First-principles data

Formula, System, Functional, Relative energy of the S = 1/2 state with respect to the S = 3/2 state [kJ/mol]
gaseous V(C11H16N)2 (C11H16N has SMILES CN1CCC(c2ccc[cH-]2)CC1), "from the solid, SG P-1, 2 formula units in the primitive cell", r2SCAN on an unrelaxed geometry taken from a crystal, 65